r2SCAN meta-GGA predicts that tetragonal Sc₂TaRu₃ (P4/mmm, tetragonal) has a mean interband ε2 from 800 to 2500 nm of 21.
r2SCAN meta-GGA predicts that orthorhombic CaNiGa₂ (Cmcm, orthorhombic) has an absorption of a small sphere in water (400 to 700 nm) of 21 μm²/μm³ and an absorption of a small sphere in water (700 to 1350 nm) of 6.0 μm²/μm³.
r2SCAN meta-GGA gives Zr6N (P-31m) a states at the Fermi level per eV per atom of its element (Zr 4d) of 0.87 and a states at the Fermi level per eV per atom of its element (N 2p) of 0.065.
r2SCAN meta-GGA gives AgPdF5 (Immm) a formation energy of -1.42 eV per atom.
HSE06 hybrid DFT gives Bi3AuS5 (C2/m) a calculated least direct gap of 0.45 eV, a calculated band gap with spin-orbit coupling of 0.13 eV and a calculated least direct gap with spin-orbit coupling of 0.13 eV.
r²SCAN+rVV10 predicts that rhombohedral NiPd₃Sb₁₂ (R3̄, rhombohedral) has a mean Bader basin volume (Ni) of 14.2 Å³, a mean Bader basin volume (Pd) of 20.2 Å³ and a mean Bader basin volume (Sb) of 27.9 Å³.
r2SCAN meta-GGA gives orthorhombic Ba₃Ag₃Au₂ (Cmcm, orthorhombic) an electrons per atom (filled shells, Ba 5p) of 6.0, a band centre from the Fermi level (filled shells, Ba 5p) of -14.24 eV, an electrons per atom (filled shells, Ag 4d) of 9.9, a band centre from the Fermi level (filled shells, Ag 4d) of -4.93 eV, an electrons per atom (filled shells, Au 5d) of 9.8 and a band centre from the Fermi level (filled shells, Au 5d) of -4.51 eV.
r²SCAN+rVV10 predicts that C12H15N2O4Re (P-1) has a formation energy of -0.33 eV per atom.
r²SCAN+U predicts that PbMnNpO5 (P-1) has a mean Bader basin volume (Pb) of 24.0 Å³, a mean Bader basin volume (Mn) of 12.2 Å³, a mean Bader basin volume (Np) of 14.1 Å³ and a mean Bader basin volume (O) of 15.1 Å³.
r2SCAN meta-GGA gives triclinic KYP₂S₆ (P1̄, triclinic) a bulk modulus of 25 GPa.
r2SCAN meta-GGA predicts that tetragonal ScMg₂Hf (P4mm, tetragonal) has a field gradient Vzz (Sc) of 0.54 ×10²¹ V/m², a field gradient's asymmetry (Sc) of 0.00, a quadrupole coupling size (Sc) of 2.86 MHz, a highest NQR line (Sc) of 0.613 MHz, a field gradient Vzz (Hf) of 12.6 ×10²¹ V/m² and a field gradient's asymmetry (Hf) of 0.00.
r²SCAN shifted to the HSE06 gap gives monoclinic Y2O3 (C2/m) a refractive index at long wavelengths of 1.95, an electronic permittivity of 3.79, a refractive index at 589 nm of 1.98, a birefringence at long wavelengths of 0.039, a birefringence at 589 nm of 0.042 and a Abbe number of 46. In experiments on Y2O3 (C2/m), the refractive index is 1.97 (B, at 589 nm). In experiments on Y2O3 (Ia-3), the electronic permittivity is 3.64.
r2SCAN meta-GGA gives orthorhombic AuRhSnS₃ (Cmcm, orthorhombic) an interband ε2 (0.5 eV) of 19, an interband ε2 (0.75 eV) of 11, an interband ε2 (1 eV) of 9.0, an interband ε2 (1.25 eV) of 11, an interband ε2 (1.5 eV) of 15 and an interband ε2 (2 eV) of 14.
r²SCAN+rVV10 gives trigonal NaLiMnTe₂ (P3m1, trigonal) a quadrupole coupling size (Li) of 0.067 MHz, a highest NQR line (Li) of 0.033 MHz, a field gradient Vzz (Mn) of -2.24 ×10²¹ V/m², a field gradient's asymmetry (Mn) of 0.17, a quadrupole coupling size (Mn) of 17.8 MHz and a highest NQR line (Mn) of 5.33 MHz.
r2SCAN meta-GGA predicts that orthorhombic Na₃AgO₂ (Ibam, orthorhombic) has a distance to the next valence band of 0.75 eV.
HSE06 hybrid DFT gives AgInGeS4 (I-4) a calculated band gap of 2.60 eV.